rev-vdW-DF2//r2SCAN+rVV10 run on Ge(100)-2×1 with the dangling bond of every dimer atom saturated by one H, etch step F2(g) → F (on a further Ge and a further Ge) + F (on the site's neighbour Ge), with the surface's Ge-Ge parted (the first reaction of F2 near the Ge-Ge back bond of (*Ge)2(*GeH)GeF), periodic slab with a lateral area of 1.28 nm² (remark: not checked against measurements) finished: product energy minus the sum of the isolated reactant energies = -4.62 eV
HSE06 run on one Si atom replacing C in the vicinity of the Al2O3/4H-SiC(0001) interface, C-face (000-1) 4H-SiC/Al2O3 interface 2, 0.5 Å into the 4H-SiC, 1O+3Si coordination (remark: one site in one model; involves a charge that breaks a bond of the interface's own) finished: spin-only total magnetic moment of the supercell, charge state -2 = 0.00 μB, shortest bond length of the Si atom, to O, charge state -2 = 1.650 Å, net atomic charge on the Si atom from IAO population analysis, charge state -2 = 0.37 e
PBEsol run on hydroxylated monoclinic HfO2(-111), with 2.3 terminal OH and 2.3 bridging OH per nm², band of the symmetric C-H stretch of CH2 bonded to two C (one mode per cell) at the reacting site after the step O-H* + Ru(EtCp)(dmpd) → O-Ru(EtCp)* + Hdmpd (dmpd = 2,4-dimethylpentadienyl), 1.3 nm² cell (remark: the product may have lower forms) finished: average length of the bonds undergoing the stretching vibration = 1.108 Å
optB88-vdW//rev-vdW-DF2 run on RuOF4 on Si-precovered Ru(0001) (11.8 Si/nm²), simulation cell of 1.02 nm² in the surface plane (remark: the same calculation in rev-vdW-DF2 missed its lab check on clean surfaces; the surface itself rearranges; an adsorbed state may be short-lived; it may split as it lands; the layer has a lower arrangement that the search missed) finished: adsorbate binding energy (negative = attractive) = -7.01 eV, adsorption energy relative to that on the clean surface (positive = destabilized) = -2.32 eV
HISS run on β-silicon nitride [P6_3/m], hafnium–germanium complex (Hf_{Si}–Ge_{Si}), total magnetization (μB): 1 for q = -1, 0 for q = -2, metastable minimum for q = -1 (remark: it has rearranged away from the named sites; one charge is never the lowest (negative U); such values missed their lab check) finished: lattice relaxation energy in charge state -1, starting from the relaxed structure of charge state -2 = 1.67 eV, lattice relaxation energy in charge state -2, starting from the relaxed structure of charge state -1 = 1.45 eV
ωB97X-D3(BJ) run on gas-phase reaction MoF5I + HI → MoF4I2 + HF finished: activation entropy at 298 K and 1 bar relative to the separated reactants on the singlet surface = -145.3 J/(mol K), ZPE contribution to ΔH‡ relative to the separated reactants on the singlet surface = 1.2 kJ/mol
HSE06-D3(BJ)//r2SCAN+rVV10 run on α-cristobalite SiO2(101) with 4.9 single silanols per nm², reaction O-H* + Si(OMe)4 + H2O → O-Si(OMe)3* + MeOH + H2O (first ligand exchange), 1.63 nm² cell finished: computed band gap of the thin slab before the reaction step (surface states included) = 7.75 eV, energy of the slab's highest occupied state with respect to vacuum prior to reaction = -9.20 eV, energy of the slab's lowest unoccupied state relative to the vacuum level before reaction = -1.44 eV, computed final-state band gap E_g of the thin slab (with surface states, without any gas-phase product) = 7.34 eV, slab HOMO energy vs. vacuum after reaction (any gas-phase product removed) = -8.16 eV, slab LUMO energy relative to vacuum after the reaction step (any gaseous product removed) = -0.82 eV
r2SCAN+rVV10 run on bare Cu(111) surface, Cl atom (bonded to 3 Cu of the surface; one of 2 alike) of the adsorbed product of the step MoCl4* → MoCl3* + Cl* (earlier: MoCl5 dissociates at its bond to Cl), adsorption density 1.14 nm⁻² (remark: the product may have lower forms) finished: smallest r(Cl–Cu) to a substrate atom = 2.36 Å, largest Cl(adsorbate)–Cu(surface) bond distance = 2.37 Å, Δz above the uppermost heavy atom of the adsorbate-free surface = 1.9 Å
rev-vdW-DF2 run on bare Ag(111), ordered monolayer of the alkyne C12H5F17 (R-C≡CH → RCC* + ½ H2, R = 1H,1H,2H,2H-perfluorodecyl), 2.32 molecules per nm², 1 per cell (remark: this kind of calculation missed its lab check; such changes were mostly too negative) finished: work function change upon coating = 0.05 eV
r2SCAN+rVV10 run on galena (PbS) [Fm-3m], interstitial Cr finished: nearest-neighbour Cr–S distance, charge state +3 = 2.36 Å, nearest-neighbour Cr–S distance, charge state +2 = 2.41 Å, nearest-neighbour Cr–S distance, charge state +1 = 2.48 Å
PBEsol run on monoclinic (P21/c) ZrO2 with Sc on 6.25% of the cation sites and W on 3.12% of the cation sites, stress-free, one quasi-random Zr29Sc2WO64 cell (remark: not checked against measurements) finished: orientationally averaged ε_∞ = 5.36
r2SCAN run on amorphous 1:4:1 indium-gallium-zinc oxide, O atom (bonded to 3 Ga; 3.27 Å from the defect) at an O vacancy holding one H (charge +1; as H on metal; the missing O was bonded to 1 In, 1 Ga and 1 Zn; nearest metals Ga at 2.1 Å, Zn at 2.1 Å, In at 2.7 Å, Ga at 2.7 Å and Zn at 3.1 Å) (remark: such values missed their lab check; a learned potential made the glass) finished: C_Q(¹⁷O) = 3.50 MHz, η_Q = 0.82
HSE06 on r2SCAN geometries run on SiGe (F-43m) with a substitutional vanadium concentration of 1.5×10²¹ cm⁻³ (6.25% of the germanium sublattice), ordered-alloy model without spin-orbit coupling, periodic arrangement of neutral dopant atoms, undoped bulk r2SCAN cell dimensions (remark: not checked against measurements; its carriers are neither clearly free nor bound) finished: L-valley offset from the conduction band edge in the undoped material = 0.426 eV
HSE06 run on gallium phosphide, platinum atom occupying a gallium lattice site, charge +1, spin 1, about Cs symmetry, nucleus: Pt with 4 P at 2.31 to 2.34 Å, part of the defect and with the most spin (remark: transition-metal guests' couplings missed their lab check; the ground state is unsure; the orbital term is left out, and may be large) finished: axial hyperfine parameter b for platinum-195 (defined by A∥ = a + 2b) = -116 MHz
rev-vdW-DF2 run on O2(ads) → 2 O(ads) on the Ir(211) surface with a preadsorbed hfac coverage of 1.6 nm⁻², 1.82 nm² cell, hfac: hexafluoroacetylacetonate (remark: this method missed its lab check on clean surfaces' barriers; the clean surface's value is doubtful; the clean surface's cell may differ in width) finished: E_TS(covered) − E_TS(clean), both relative to the gas phase = -0.24 eV
r2SCAN run on alpha-alumina, zirconium–calcium complex (Zr_{Al}–Ca_{Al}), lowest formation energy configuration for each q (remark: not checked against measurements) finished: (+1/0) donor level above the valence band = 0.11 eV, dε(+1/0)/dP, referenced to the VBM = -4 meV/GPa, d[E_C − ε(+1/0)]/dP = 54 meV/GPa